Simulation summary

CsKH2S2 (Pm) by r²SCAN -> enthalpy of formation -0.90 eV per atom